crystal  space group  system  theory  minimum Mo–P interatomic distance in charge state +1 [Å]  off-centre displacement of the Mo atom at charge +1 [Å]  minimum Mo–P interatomic distance in charge state -1 [Å]  off-centre displacement of the Mo atom at charge -1 [Å]
Al3InP4  P-43m  point defect Mo_In, an ordered alloy  DFT (r2SCAN)  2.40  0.01  2.38  0.01